Simulation summary

Formula & Symmetry & System & Method & Remark & Result \\
\hline
Si-Si bond cleavage in Si(OH)$_{3}$-SiH$_{3}$ (a cluster model of silicon) by NH$_{2}$O⁻ in aqueous solution & - & 3 additional explicit water molecules, 1 M etchant, associative mechanism & LC-ωPBE-D3(BJ)/SMD//B3LYP-D4 & this method missed its lab check; B3LYP-D4 and ωB97M-V disagree, so the saddle may be misplaced & Gibbs free energy barrier at 25 °C (largest rise from the reactants or any preceding minimum) 56.7 kJ mol⁻¹; decadic logarithm of the Eyring–Polanyi rate per bond in s⁻¹ at 25 °C with etchant at 1 mol dm⁻³ 2.9 \\
adsorbed SiCl(CH$_{3}$)$_{3}$ on Cu(111) & - & - & optB88-vdW//rev-vdW-DF2 & the same calculation in rev-vdW-DF2 missed its lab check on binding energies & harmonic ΔG$_{ads}$ at 200 °C, 10 Pa 0.60 eV; harmonic ΔG$_{ads}$ at 300 °C, 10 Pa 0.82 eV; harmonic ΔG$_{ads}$ at 400 °C, 10 Pa 1.05 eV \\
SiMe3(NHSiMe3) adsorbed on amorphous InGaZnO4 with 6.9 OH per nm² & - & adsorbed as the whole molecule, 0.86 per square nanometre & RPBE-D3//r²SCAN+rVV10 & not checked against measurements; one small patch, and a learned potential made the glass; the surface is metastable, as it has a lower form & adsorption energy, negative when adsorption is favourable -1.27 eV \\
the reaction SiCl2OC(CH3)(CHC(CH3)(O))* → SiClOC(CH3)(CHC(CH3)(O))* + Cl* on Co/Si-terminated CoSi(100) & - & - & rev-vdW-DF2 & not checked against measurements & energy change of the surface reaction, each species adsorbed on its own 0.22 eV \\
zinc-blende SiGe & F-43m & vacancy of Si next to interstitial H, an ordered alloy, charge -3 & r2SCAN meta-GGA & leaves out electrons in basins with no nucleus & net Bader charge of one germanium atom located 2.0 Å from the centre of the defect -0.03 e; net Bader charge of one germanium atom located 2.2 Å from the centre of the defect -0.07 e; average partial charge from Bader analysis of 2 germanium atoms 2.3 Å away from the defect center -0.10 e; net Bader charge of one silicon atom located 3.5 Å from the centre of the defect 0.34 e; average partial charge from Bader analysis of 2 silicon atoms 3.6 Å away from the defect center 0.34 e; average partial charge from Bader analysis of 2 silicon atoms 3.8 Å away from the defect center 0.31 e \\
reaction Rh(CH2CHCH2)(CO)2(g) → Rh(s) + 3/2 C2H2(g) + 2 CO(g) + H2(g) & - & - & ωB97M(2) with measured sublimation enthalpies & the same calculation in ωB97M-V missed its lab check & Δ$_{r}$H(298 K) 3.64 eV \\
SiO$_{2}$(101) (α-cristobalite, single SiOH: 4.9 nm⁻²) & - & N atom (in Cl3H2MoN; bonded to 2 H and Mo) of the adsorbed product of the step O-MoCl4* + NH3 → O-MoCl3(NH2)* + HCl (earlier: MoCl5 binds at O-H and loses Cl as HCl), coverage = 0.61/nm2 & r²SCAN+rVV10 & the product may have lower forms & d$_{min}$(N–H) 1.01 Å; largest bond length d(N–H) 1.02 Å; nitrogen–molybdenum bond length 1.92 Å; height along the surface normal, measured from the adsorbate-free slab's topmost heavy atom 1.3 Å \\
the gas-phase reaction TeMe(hmds) → TeMe + hmds & - & hmds: bis(trimethylsilyl)amido & a collision-limit estimate on ωB97M-V//PBE0-D3(BJ) & not checked against measurements; spin-orbit coupling is treated only roughly & upper-limit estimate of log10(k$_{∞}$ / s⁻¹) at T = 200 °C -6.1; upper-limit estimate of log10(k$_{∞}$ / s⁻¹) at T = 300 °C -1.6; upper-limit estimate of log10(k$_{∞}$ / s⁻¹) at T = 400 °C 1.5 \\
monoclinic ZrO2 & P21/c & vacancy of O next to interstitial H, charge +1, at a 3-fold site of O, C1 symmetry, local vibrational mode: the 2nd highest of 2 & RPBE at r²SCAN's lattice & the H fills the vacancy & vibrational frequency in the harmonic approximation 1077 cm⁻¹ \\
cyclo[CH(SiI)CHCHCHCH](ads) → C5H5(ads) + SiI(ads) over Si-terminated Mo$_{3}$Si (110) & - & - & optB88-vdW//rev-vdW-DF2 & not checked against measurements & energy change of the surface reaction, each species adsorbed on its own 0.02 eV \\
polar orthorhombic (Pca21) Hf0.5Zr0.5O2 with Sn on 6.25% of the cation sites & - & stress-free, one quasi-random Hf15Zr15Sn2O64 cell, uniform polarization reversal with oxygen crossing the cation planes, through Pbcm & r2SCAN meta-GGA & not checked against measurements & switching barrier E$_{b}$ 162.0 meV per formula unit; E$_{reversed}$ − E$_{initial}$ (dopants fixed in place) 0.7 meV per formula unit; P$_{s}$ along c (ΔP/2) 70.8 μC cm⁻² \\
gas-phase ligand exchange SiH3N(CH3)2 + AlI3 → SiH3I + Al(N(CH3)2)I2 & - & - & CCSD(T)//ωB97X-D3(BJ) & not checked against measurements & molar reaction enthalpy Δ$_{r}$H at T = 298 K 11.8 kJ mol⁻¹ \\
fcc Ni & - & $\mathrm{Sn_{Ni}}$ & RPBE & this method missed its lab check & elastic dipole P, with P$_{ij}$ = P δ$_{ij}$ (positive for expansion of the host) 10.1 eV \\
Ir(111) with a quarter monolayer of O adsorbed at fcc hollows in a (2×2) pattern & - & Si atom (in C6H19N3Si; bonded to 3 N, and to O of the surface) of reacted SiH(NMe2)3 (rearranged), coverage = 0.98/nm2 & r²SCAN ΔSCF on r²SCAN+rVV10 geometries & not checked against measurements; other products may be lower & initial-state part of the Si 2p3/2 shift (relative to Si bonded to H and 3 N in gaseous SiH(NMe2)3, after adding the adsorbate-free surface's work function) 3.32 eV \\
clean GaAs(111)B-2×2 & - & reaction In(CH3)3(g) → In(CH3)2* + CH3* (dissociative adsorption) at two atoms of one trimer (bare As and bare As), 1.66 nm² cell & RPBE//r²SCAN+rVV10 & r2SCAN+rVV10 missed its lab check on barriers & activation energy with respect to the adsorbed reactant 1.43 eV; relative energy of the transition state (zero = separated reactants) 1.70 eV; overall reaction barrier, maximum energy rise from any state to a subsequent state 1.70 eV \\
FSG (SiOF) with 7 at.% F (modeled as Si$_{36}$F$_{8}$O$_{68}$) & - & reaction Si-F + HBr → Si-Br + HF of one molecule with one Si-F bond, one typical 1.58 Å bond, first coordination shell of the target Si: 1 × F at 1.58 Å and 3 × O at 1.60, 1.60, 1.63 Å, leaving F 1-fold coordinated by Si & transition-state theory on r²SCAN+rVV10 & not checked against measurements; the glass is a bond-switching model; no tunnelling or back reaction & base-10 logarithm of the ZPE-inclusive rate prefactor in s⁻¹ at 25 °C 12.5; log10 of the rate constant in s⁻¹ from the pre-reaction complex at 400 °C -1.2; decadic logarithm of the rate in s⁻¹, normalised per bond, with the dissolved molecules in equilibrium with 1 bar of gas at 400 °C -7.1; base-10 logarithm of the ZPE-inclusive rate prefactor in s⁻¹ at 400 °C 12.0; log10 of the rate constant in s⁻¹ from the pre-reaction complex at 900 °C 4.3; decadic logarithm of the rate in s⁻¹, normalised per bond, with the dissolved molecules in equilibrium with 1 bar of gas at 900 °C -1.7 \\
bare Mo(110) & - & N atom (bonded to 3 C, and to Mo of the surface) of intact adsorbed NMe3, coverage 0.89 per nm² & r²SCAN ΔSCF on r²SCAN+rVV10 geometries & its lab check passed, but had no case like this & N 1s binding energy (referenced to the Fermi level, calibrated to one measured line) 400.38 eV \\
amorphous HfO$_{2}$ with 6.7 OH/nm² & - & reaction [C5H7O2]* + Hf(OtBu)4 → OtBu* + [C5H7O2]Hf(OtBu)3* (Hf(OtBu)4 = tetrakis(tert-butoxo)hafnium) at a full inhibitor layer of acetylacetone (enol) (bound by Hacac + OH* → C5H7O2* + H2O; 3.3 per nm²), slab cell with a surface area of 1.19 nm² & r²SCAN+rVV10 & not checked against measurements; a product has no bond to the surface, and might desorb; one patch of a glass that a learned potential made & ΔE$_{rxn}$ (separated reactants → adsorbed products) -0.83 eV \\
*CH$_{3}$CH$_{2}$CH$_{2}$CH$_{3}$ → *CH$_{3}$CH$_{2}$CH$_{2}$CH$_{2}$ + *H on the Al/Ir-terminated IrAl(110) facet & - & - & r²SCAN+rVV10//rev-vdW-DF2 & the same calculation in rev-vdW-DF2 missed its lab check & E$_{a}$ from the adsorbed reactant 0.53 eV; transition-state energy relative to the gas-phase reactant 0.03 eV \\
Cu at the coincidence interface of Al(111) with Al2-terminated α-Al2O3(0001) & - & one solute atom per 0.83 nm², matched at 3:1 surface cells, rotated by 30°, Al2O3 strained by 2.8% and 2.8% & RPBE & not checked against measurements; an idealized interface, with no sites tried inside the Al2O3; the interface's composition is only metastable & lowest segregation energy, referenced to a substitutional site in bulk Al (negative values favour segregation) -0.08 eV \\
P21/c monoclinic phase of HfO$_{2}$ with Nd dopants at 12.5% of cation sites and charge-neutralizing O vacancies at 3.12% of sites & - & stress-free, Hf$_{28}$Nd$_{4}$O$_{62}$ SQS supercell, one configuration & r²SCAN+rVV10 & - & effective number of nearest neighbors of Nd 6.6; mean bond length around Nd 2.353 Å; effective number of nearest neighbors of Hf 6.5; mean bond length around Hf 2.122 Å; effective number of nearest neighbors of O 3.3; mean bond length around O 2.136 Å \\
gas-phase reaction Si(nPr)(OMe)3 → SiH(nPr)(OMe)2 + HCHO & - & - & r²SCAN-D4//PBE0-D3(BJ) & not checked against measurements & single-step barrier height in enthalpy at 298 K 283.8 kJ mol⁻¹ \\
interstitial H in an W(110)-electroded amorphous Al$_{2}$O$_{3}$ stack with an areal O excess of 6.2 nm⁻² & - & depth in electrode 3.8 Å (from interface 1), sheet density 8.8×10¹³ cm⁻² & DFT (PBEsol) & one site in one model & Bader charge of the H atom -0.52 e \\
reaction Ru(CH3)Cp(CO)* → Ru(CH3)(CO)* + (Cp)* on Ru(0001) & - & - & rev-vdW-DF2 & this method puts whole depositions too far uphill & energy change of the surface reaction, each species adsorbed on its own -0.67 eV \\
gaseous BF3(thf) & - & name: trifluoro(tetrahydrofuran)boron & ωB97M-V without VV10//ωB97X-D3(BJ) & not checked against measurements & α$_{iso}$ (static, electronic) 9.81 Å³ \\
body-centered cubic Ta & - & - & r²SCAN + Boltzmann transport with electron-phonon scattering & - & ρ$_{ph}$(295 K) 13.9 micro-ohm cm; phonon-limited electron mean free path at 295 K, calculated as ρλ divided by the phonon-limited resistivity 3.11 nm \\
bare anatase TiO2(001) & - & etch step CH3F(g) → CH3 (on 1 O) + F (on 1 Ti) (CH3F breaking its C-F bond), 1.28 nm² cell & ωB97M-V//r²SCAN+rVV10 & not checked against measurements; a higher saddle may lie on the way; the saddle covers only a later part of the step & reaction barrier with respect to the adsorbed reactant 1.43 eV; apparent activation barrier relative to the separated reactants 0.67 eV \\
surface reaction SiHN(C(CH$_{3}$)(NCH(CH$_{3}$)$_{2}$))(CH(CH$_{3}$)$_{2}$)(ads) → iPr-amd(ads) + SiH(ads) on NiSi$_{2}$(111) with Si termination & - & iPr-amd: N,N'-diisopropylacetamidinate & r²SCAN+rVV10//rev-vdW-DF2 & not checked against measurements & energy change of the surface reaction, each species adsorbed on its own -0.06 eV \\
gaseous SnCl2(AsH3)⁻ & - & doublet, in loosely held pieces, anion of: (arsine)dichlorotin & ωB97X-D3(BJ) & - & shortest Sn–Cl interatomic distance 2.477 Å; interatomic distance d(Sn-As) 3.650 Å \\
Hf(NH$_{2}$)I$_{2}$ on the Hf/N-terminated (100) surface of HfN & - & - & rev-vdW-DF2 & - & Bader charge on the adsorbate (net) -0.54 e; work function change upon adsorption at one adsorbate per 1.03 nm² 0.62 eV; ω$_{max}$ of the adsorbate (harmonic) 3408 cm⁻¹ \\
Al(CH3)2 + RhCl3 → Al(CH3)2Cl + RhCl2 reaction with all species adsorbed on Al/Rh-terminated RhAl(110) & - & - & r²SCAN+rVV10//rev-vdW-DF2 & the same calculation in rev-vdW-DF2 missed its lab check; close to its periodic image, so may depend on the cell's size; no saddle, as the path falls straight to the products; the top lies below the separated reactants or products & ΔE$_{max}$ of the proposed path vs. separately adsorbed reactants -0.22 eV \\
atomic Mo adsorbed on Mo/Si-terminated tetragonal MoSi2(110) & - & - & rev-vdW-DF2 & - & minimum adsorbate–surface Mo–Si distance 2.33 Å; shortest Mo-Mo bond length at the adsorbate/surface interface 2.38 Å \\